Computed values

Q: What does DFT-PBEsol give for AlB4N3P2 (Cm)?
A: The length of lattice vector a is 10.31 angstrom, the length of lattice vector b is 2.734 angstrom, the c-axis length is 7.511 angstrom, the density ρ is 3.323 g/cc, the ⟨dNN⟩ is 1.663 angstrom and the angle between the a and c axes of the conventional cell is 124.7 °.

Q: What does r²SCAN+rVV10 give for MnTe4Ti (P-3m1) (0.5 GPa)?
A: The length of lattice vector a is 3.824 angstrom, the c-axis length is 12.63 angstrom, the density ρ is 6.369 g/cc, the ⟨dNN⟩ is 2.727 angstrom, the shortest center-to-vertex distance in the Te coordination polyhedron is 2.685 angstrom and the maximum first-shell Te–neighbour separation r_max is 2.769 angstrom.

Q: What does DFT (r2SCAN) give for ZrSnNi4 (F-43m) (at 2.5 GPa)?
A: The length of lattice vector a is 6.836 angstrom, the density ρ is 9.246 g/cc, the ⟨dNN⟩ is 2.553 angstrom and the average distance from the Sn site to its 16 nearest neighbors is 2.866 angstrom.

Q: What does DFT (r2SCAN) give for manganese diboride (MnB2) (Cmmm) (remark: not the ground state)?
A: The length of lattice vector a is 2.987 angstrom, the length of lattice vector b is 5.176 angstrom, the c-axis length is 3.083 angstrom, the density ρ is 5.335 g/cc, the ⟨dNN⟩ is 1.921 angstrom and the average distance d_avg from Mn to the 12 nearest atoms is 2.313 angstrom.
As measured, MnB2 (hexagonal, P6/mmm) has a density of 5.3 g/cm³ (298 K).